* Ag2LiCl2Br(11-20) (P3m1), 7.7 Å slab: PBE EA 3.95 eV
* Pb2SnS2Te (P3m1), neutral S interstitial, supercell size: 24 atoms, reference: pure elements: MACE-MPA-0 (machine-learned potential) formation enthalpy 1.21 eV
* WSnSe4 (P-6m2), substitutional Cr on the W site, site fraction 1/4: rev-vdW-DF2 (remark: doubtful) near-Fermi-level density of states (DOS, window half-width ≈ 0.4 eV) 0.377 states/eV per atom
* WTeMoO9 (Amm2): WC (remark: doubtful: it includes the strain energy of another functional's geometry) E_form -1.63 eV per atom
* W3MoTe8 (Pm), I substituting for Te (site 8 of 8), 1 in 16: PBE+D3(BJ) lattice parameter a 6.261 angstrom, cell length b 3.494 angstrom, lattice parameter c 13.73 angstrom, doped-site bond distance d_avg, averaged over the 3 nearest neighbours 2.848 angstrom, atomic volume change ΔΩ/Ω0 1.399 %
* Ge2N2O (Cm): PBE lattice parameter a 5.850 angstrom, cell length b 9.460 angstrom, lattice parameter c 5.193 angstrom
* CsCl-type CsI(1 1 0), 13.2 Å slab: PBE surface energy γ 0.10 J/m²
* CdAs, (010) slab, about 8 Å thick, with phosphorus in place of the outermost arsenic: PBE+D4 computed lowest direct bandgap 0.685 eV
* ZrSnTe4 (P-3m1): PBE+D3(BJ) lattice parameter a 3.999 angstrom, lattice parameter c 12.95 angstrom
* FeB-type LaSi(0 1 0) (Pnma), 4.0 Å slab: PBE ionization potential (IP) 2.62 eV
* LaLuO3(0 0 1) (P21/m), 13.3 Å slab: PBE surface energy γ 1.57 J/m²
* ordered In0.5Al0.5N(0 1 0) (Cm), 5.0 Å slab: PET-OMat-S (machine-learned potential) surface energy γ 1.62 J/m²